Computed values

At the DFT-r2SCAN level, the O-O pair (O<sub>i</sub>–O<sub>i</sub>) in low quartz (SiO<sub>2</sub>) (charge state -2) (remark: such values missed their lab check) shows an O 1s binding energy shift from the defect-free crystal in the initial-state approximation, for one atom 3.5 Å from the defect centre (highest value of 3 site types at this distance) of -1.60 eV and an O 1s E<sub>B</sub>(defective) − E<sub>B</sub>(pristine) in the initial-state picture for an atom 4.7 Å from the defect centre of -2.74 eV.
At the DFT-r2SCAN level, the Ge-vacancy pair (GeGa–VO) in monoclinic Ga<sub>2</sub>O<sub>3</sub> (charge +1, O position with CN 3 and d(O–Ga) = 1.84–1.94 Å, plus Ga position with CN 4 and d(Ga–O) = 1.84–1.87 Å) (remark: such values missed their lab check) shows an O 1s BE(defective) − BE(pristine), initial state only, single atom, higher-valued of 2 kinds of site at 3.0 Å from the defect centre of 0.54 eV, an O 1s E<sub>B</sub>(defective) − E<sub>B</sub>(pristine) in the initial-state picture for an atom 3.1 Å from the defect centre of 0.35 eV, an O 1s E<sub>B</sub>(defective) − E<sub>B</sub>(pristine) in the initial-state picture for an atom 3.4 Å from the defect centre of 0.58 eV, an initial-state O 1s core-level binding-energy shift relative to the perfect crystal (single atom 3.6 Å from the defect center, lower value of the 2 inequivalent sites at that distance) of 0.33 eV and an O 1s BE(defective) − BE(pristine), initial state only, single atom, higher-valued of 2 kinds of site at 3.6 Å from the defect centre of 0.49 eV.
According to DFT-r2SCAN, P at the O position (PO) in monoclinic HfO<sub>2</sub> (P2<sub>1</sub>/c) (defect charge +1, O site with CN = 3, host d(O–Hf) = 2.04–2.14 Å) (remark: such values missed their lab check) has an O 1s E<sub>B</sub>(defective) − E<sub>B</sub>(pristine) in the initial-state picture for an atom 4.2 Å from the defect centre of 0.48 eV and an O 1s E<sub>B</sub>(defective) − E<sub>B</sub>(pristine) in the initial-state picture for an atom 4.5 Å from the defect centre of 0.41 eV.
According to DFT-r2SCAN, F on O's site next to Si on Hf's site in HfZrO4 (Pc) (polar orthorhombic phase, Hf and Zr in alternate (001) planes, charge +1, on the O site with 2 Hf at 2.04 to 2.13 Å and 1 Zr at 2.17 Å) (remark: such values missed their lab check) has an O 1s E<sub>B</sub>(defective) − E<sub>B</sub>(pristine) in the initial-state picture for an atom 1.6 Å from the defect centre of 0.79 eV, an O 1s E<sub>B</sub>(defective) − E<sub>B</sub>(pristine) in the initial-state picture for an atom 1.8 Å from the defect centre of 0.95 eV, an O 1s E<sub>B</sub>(defective) − E<sub>B</sub>(pristine) in the initial-state picture for an atom 2.5 Å from the defect centre of 0.91 eV, an initial-state O 1s core-level binding-energy shift relative to the perfect crystal (single atom 2.6 Å from the defect center, lower value of the 2 inequivalent sites at that distance) of -0.51 eV, an O 1s BE(defective) − BE(pristine), initial state only, single atom, higher-valued of 2 kinds of site at 2.6 Å from the defect centre of -0.36 eV and an initial-state O 1s core-level binding-energy shift relative to the perfect crystal (single atom 3.0 Å from the defect center, lower value of the 2 inequivalent sites at that distance) of -0.39 eV.
At the DFT-r2SCAN level, As at the Zn position (AsZn) in wurtzite ZnO (charge state +1) (remark: such values missed their lab check) shows an initial-state O 1s BE shift vs. the perfect crystal (avg. of 3 atoms, 1.8 Å from defect center) of 1.65 eV and an O 1s E<sub>B</sub>(defective) − E<sub>B</sub>(pristine) in the initial-state picture for an atom 2.7 Å from the defect centre of -0.52 eV.
According to DFT-r2SCAN, Zn on La's site in hexagonal La2O3 (P-3m1) (charge -1) (remark: such values missed their lab check) has an initial-state O 1s BE shift vs. the perfect crystal (avg. of 3 atoms, 2.0 Å from defect center) of 0.04 eV, an O 1s E<sub>B</sub>(defective) − E<sub>B</sub>(pristine) in the initial-state picture for an atom 2.1 Å from the defect centre of -0.06 eV, an initial-state O 1s BE shift vs. the perfect crystal (avg. of 3 atoms, 3.5 Å from defect center) of -0.39 eV and an initial-state O 1s BE shift vs. the perfect crystal (avg. of 3 atoms, 4.6 Å from defect center) of -0.14 eV.
At the DFT-r2SCAN level, a Ga-on-Zn antisite defect (GaZn) in ZnGaInO<sub>4</sub> (P2/m) (Ga/Zn row ordering, q = +1) (remark: such values missed their lab check) shows an O 1s E<sub>B</sub>(defective) − E<sub>B</sub>(pristine), initial state only, single atom, 3rd highest value of 3 kinds of site at 1.9 Å from the defect centre of 0.60 eV, an initial-state O 1s core-level binding-energy shift relative to the perfect crystal, averaged over 2 atoms 1.9 Å from the defect center (2nd highest value among 3 site types at that distance) of 0.67 eV, an O 1s binding energy shift from the defect-free crystal in the initial-state approximation, for one atom 1.9 Å from the defect centre (highest value of 3 site types at this distance) of 0.79 eV and an O 1s E<sub>B</sub>(defective) − E<sub>B</sub>(pristine) in the initial-state picture for an atom 2.3 Å from the defect centre of 0.79 eV.
According to DFT-r2SCAN, Al at the Si position (AlSi) in zircon-type ZrSiO<sub>4</sub> (charge state -1) (remark: such values missed their lab check) has an initial-state O 1s BE shift vs. the perfect crystal (avg. of 4 atoms, 1.7 Å from defect center) of -0.97 eV, an initial-state O 1s BE shift vs. the perfect crystal (avg. of 4 atoms, 3.3 Å from defect center) of -0.28 eV and an initial-state O 1s BE shift vs. the perfect crystal (avg. of 5 atoms, 3.5 Å from defect center) of -0.26 eV.